DFT results

At the MS-B86bl level, the (10-11) facet of Sr2P (strontium phosphide) [R-3m] (film thickness 11.2 Å) shows a near-Fermi-level density of states (DOS, window half-width ≈ 0.2 eV) of 0.444 states/eV per atom. According to PBEsol+SOC, the (110) surface of MnAu2Ga [Fm-3m] (4.5 Å film) has a near-Fermi-level density of states (DOS, window half-width ≈ 0.2 eV) of 0.474 states/eV per atom, a largest single-site spin moment (m_max) of 4.066 Bohr magnetons and a maximum on-site orbital magnetic moment (absolute value) of 0.018 Bohr magnetons.